| compound | symmetry | system | functional | average nearest-neighbor distance around Br (CN = 16) [angstrom] |
|---|---|---|---|---|
| triclinic La2C2N4BrCl | P-1 | SL with (m, n) = (2, 2) | DFT-r2SCAN | 3.324 |